DFT results

With r²SCAN+rVV10 shifted to the HSE06 gap, we obtain for monoclinic C2H12ClNNa2O8P2 [P2_1/m] a direct absorption edge (α = 1 μm⁻¹) of 7.11 eV, a calculated absorption onset energy minus bandgap of 0.13 eV, a direct absorption edge (α = 10 μm⁻¹) of 8.35 eV, a linear absorption coefficient (direct transitions, 589 nm) of 0.00 per μm and a η_max of an ideal 0.5 μm thick solar cell (direct transitions only) of 0.0 %.
Calculations on monoclinic NdAl3(BO3)4 [C2/c] with r²SCAN shifted to the HSE06 gap (remark: 4f levels left out) yield a direct absorption edge (α = 1 μm⁻¹) of 7.21 eV, a calculated absorption onset energy minus bandgap of 0.30 eV, a direct absorption edge (α = 10 μm⁻¹) of 8.06 eV, a linear absorption coefficient (direct transitions, 589 nm) of 0.00 per μm and a η_max of an ideal 0.5 μm thick solar cell (direct transitions only) of 0.0 %.
With r²SCAN+U+rVV10 shifted to the HSE06 gap, we obtain for trigonal TlNiSbCl6 [P312] a direct absorption edge (α = 1 μm⁻¹) of 3.31 eV, a calculated absorption onset energy minus bandgap of 0.19 eV, a direct absorption edge (α = 10 μm⁻¹) of 4.38 eV, a linear absorption coefficient (direct transitions, 589 nm) of 0.00 per μm and a η_max of an ideal 0.5 μm thick solar cell (direct transitions only) of 1.3 %.
With r²SCAN shifted to the HSE06 gap, we obtain for orthorhombic CsCaAlF6 [Imma] a direct absorption edge (α = 1 μm⁻¹) of 9.30 eV, a calculated absorption onset energy minus bandgap of 0.16 eV, a direct absorption edge (α = 10 μm⁻¹) of 10.29 eV, a linear absorption coefficient (direct transitions, 589 nm) of 0.00 per μm and a η_max of an ideal 0.5 μm thick solar cell (direct transitions only) of 0.0 %.
With r²SCAN+rVV10 shifted to the HSE06 gap, we obtain for monoclinic Ba6OSe3S2 [C2/m] a direct absorption edge (α = 1 μm⁻¹) of 3.02 eV, a calculated absorption onset energy minus bandgap of 0.25 eV, a direct absorption edge (α = 10 μm⁻¹) of 3.32 eV, a linear absorption coefficient (direct transitions, 589 nm) of 0.00 per μm and a η_max of an ideal 0.5 μm thick solar cell (direct transitions only) of 4.2 %.
Calculations on triclinic C12H8CdN2O3S2 [P-1] with r²SCAN+rVV10 shifted to the HSE06 gap yield a direct absorption edge (α = 1 μm⁻¹) of 3.51 eV, a calculated absorption onset energy minus bandgap of 0.17 eV, a direct absorption edge (α = 10 μm⁻¹) of 3.72 eV, a linear absorption coefficient (direct transitions, 589 nm) of 0.00 per μm and a η_max of an ideal 0.5 μm thick solar cell (direct transitions only) of 1.1 %.
Calculations on aravaipaite (Pb3AlF9·H2O) [P-1] with r²SCAN shifted to the HSE06 gap with spin–orbit coupling yield a direct absorption edge (α = 1 μm⁻¹) of 5.78 eV, a calculated absorption onset energy minus bandgap of 0.06 eV, a direct absorption edge (α = 10 μm⁻¹) of 6.14 eV, a linear absorption coefficient (direct transitions, 589 nm) of 0.00 per μm and a η_max of an ideal 0.5 μm thick solar cell (direct transitions only) of 0.0 %.
With r²SCAN shifted to the HSE06 gap, we obtain for monoclinic NaGaH3 [P2_1/c] a direct absorption edge (α = 1 μm⁻¹) of 4.63 eV, a calculated absorption onset energy minus bandgap of 0.29 eV, a direct absorption edge (α = 10 μm⁻¹) of 4.87 eV, a linear absorption coefficient (direct transitions, 589 nm) of 0.00 per μm and a η_max of an ideal 0.5 μm thick solar cell (direct transitions only) of 0.0 %.
Calculations on C9H16O4 [P-1] with r²SCAN+rVV10 shifted to the HSE06 gap yield a direct absorption edge (α = 1 μm⁻¹) of 6.37 eV, a calculated absorption onset energy minus bandgap of 0.71 eV, a direct absorption edge (α = 10 μm⁻¹) of 7.38 eV, a linear absorption coefficient (direct transitions, 589 nm) of 0.00 per μm and a η_max of an ideal 0.5 μm thick solar cell (direct transitions only) of 0.0 %.
Calculations on tetragonal Mg6ZnMnO8 [P4/mmm] with r²SCAN+U shifted to the HSE06 gap yield a direct absorption edge (α = 1 μm⁻¹) of 4.42 eV, a calculated absorption onset energy minus bandgap of 1.15 eV, a direct absorption edge (α = 10 μm⁻¹) of 6.09 eV, a linear absorption coefficient (direct transitions, 589 nm) of 0.00 per μm and a η_max of an ideal 0.5 μm thick solar cell (direct transitions only) of 0.1 %.
Calculations on monoclinic Li2CrCl4 [C2/c] with r²SCAN+U shifted to the HSE06 gap yield a direct absorption edge (α = 1 μm⁻¹) of 3.43 eV, a calculated absorption onset energy minus bandgap of 0.08 eV, a direct absorption edge (α = 10 μm⁻¹) of 6.13 eV, a linear absorption coefficient (direct transitions, 589 nm) of 0.00 per μm and a η_max of an ideal 0.5 μm thick solar cell (direct transitions only) of 1.2 %.
With r²SCAN shifted to the HSE06 gap, we obtain for K2Mo2O7 [P-1] a direct absorption edge (α = 1 μm⁻¹) of 4.88 eV, a calculated absorption onset energy minus bandgap of 0.01 eV, a direct absorption edge (α = 10 μm⁻¹) of 5.21 eV, a linear absorption coefficient (direct transitions, 589 nm) of 0.00 per μm and a η_max of an ideal 0.5 μm thick solar cell (direct transitions only) of 0.0 %.
Calculations on K4BaGe3O9 [C2] with r²SCAN shifted to the HSE06 gap yield a direct absorption edge (α = 1 μm⁻¹) of 5.38 eV, a calculated absorption onset energy minus bandgap of 0.25 eV, a direct absorption edge (α = 10 μm⁻¹) of 6.28 eV, a linear absorption coefficient (direct transitions, 589 nm) of 0.00 per μm and a η_max of an ideal 0.5 μm thick solar cell (direct transitions only) of 0.0 %.
Calculations on Ba3CaTi2O8 [P-3m1] with r²SCAN shifted to the HSE06 gap yield a direct absorption edge (α = 1 μm⁻¹) of 5.97 eV, a calculated absorption onset energy minus bandgap of 0.04 eV, a direct absorption edge (α = 10 μm⁻¹) of 6.15 eV, a linear absorption coefficient (direct transitions, 589 nm) of 0.00 per μm and a η_max of an ideal 0.5 μm thick solar cell (direct transitions only) of 0.0 %.
With r²SCAN shifted to the HSE06 gap, we obtain for orthorhombic NaLiZnP2O7 [C222_1] a direct absorption edge (α = 1 μm⁻¹) of 7.25 eV, a calculated absorption onset energy minus bandgap of 0.86 eV, a direct absorption edge (α = 10 μm⁻¹) of 7.99 eV, a linear absorption coefficient (direct transitions, 589 nm) of 0.00 per μm and a η_max of an ideal 0.5 μm thick solar cell (direct transitions only) of 0.0 %.
With r²SCAN+rVV10 shifted to the HSE06 gap, we obtain for orthorhombic C8H17Cl4N3O4Sn [Ima2] a direct absorption edge (α = 1 μm⁻¹) of 5.22 eV, a calculated absorption onset energy minus bandgap of 0.10 eV, a direct absorption edge (α = 10 μm⁻¹) of 6.21 eV, a linear absorption coefficient (direct transitions, 589 nm) of 0.00 per μm and a η_max of an ideal 0.5 μm thick solar cell (direct transitions only) of 0.0 %.